Simulation summary

OSiO/Ir(211) by rev-vdW-DF2 → nearest-neighbour O_ads–Ir_surf distance 2.17 Å, nearest-neighbour Si_ads–Ir_surf distance 2.39 Å, longest O–Si bond in the adsorbed species 1.67 Å